Calculated properties

r2SCAN+rVV10 run on L12 PtNi3 (Pm-3m) finished: total spin magnetic moment of the cell = 22.76 μB, maximum local spin moment = 0.874 μB
DFT (LDA) run on Mg3Zn3S4Te2 (P3m1) finished: theoretical energy of the lowest unoccupied state relative to the highest occupied state = 0.078 eV
DFT-r2SCAN run on HfZr5In6 (Immm), (001) surface, 19.8 Å film finished: surface energy per unit area = 1.30 J/m2
DFT (LDA) run on Mn3ReAl2 (Amm2) (remark: doubtful: it includes the strain energy of another functional's geometry) finished: ΔHf = -0.26 eV atom⁻¹
DFT-r2SCAN run on SrMg2In9 (P4/mmm), neutral In_Mg center, 24-atom simulation cell finished: average outward movement of the atoms coordinating the defect site = 0.034 Å, greatest distance moved by any host atom = 0.060 Å
BEEF-vdW run on Ca4LaY3Te8 (R-3m), S_Te center (next to 3 Ca, 1 La and 2 Y), 1-in-16 replacement finished: mean density of states in a window of roughly ±0.4 eV centred on EF = 0.496 states/eV per atom
DFT-r2SCAN run on LiCuAl2Se4 (I-42m), neutral V_Li center, 32-atom simulation cell finished: theoretical maximum gap around the Fermi energy = 1.875 eV, theoretical energy of the lowest unoccupied state relative to the highest occupied state = 0.000 eV
DFT-r2SCAN run on NaCl-type calcium monoselenide finished: compression modulus = 52 GPa; vs lab value: bulk modulus = 51 GPa
DFT-HSE06 run on ScRh4 (I4/m) finished: mean density of states in a window of roughly ±0.2 eV centred on EF = 0.669 states/eV per atom
r2SCAN+D3(BJ) run on Sr2As (I4/mmm), neutral V_Sr center (9-fold site), in the arsenic-rich limit, using a cell of 30 atoms (remark: doubtful: it includes the strain energy of another functional's geometry) finished: formation enthalpy = -0.27 eV
DFT-PBEsol run on WMoAl2 (P4mm), neutral W-on-Mo antisite, 32-atom cell finished: mean density of states in a window of roughly ±0.4 eV centred on EF = 0.530 states/eV per atom
r2SCAN+D3(BJ) run on Ti5Sn2 (C2/m) finished: mean density of states in a window of roughly ±0.4 eV centred on EF = 1.004 states/eV per atom
DFT-PBEsol run on Rh2CuSi (Fm-3m), Ni_Cu center, 1-in-8 replacement finished: substitution energy E_sub = 0.31 eV
HISS run on Sr2CaAl9 (R-3m) finished: mean density of states in a window of roughly ±0.4 eV centred on EF = 0.324 states/eV per atom
DFT (LDA) run on Y2MnSnO6 (R3), Bi_Y center (site 2 of 2), 1-in-8 replacement finished: total spin magnetic moment of the cell = 20 μB, maximum local spin moment = 4.710 μB
DFT-PBEsol run on MnCo4 (I4/m) (remark: doubtful) finished: ΔHf = 0.04 eV atom⁻¹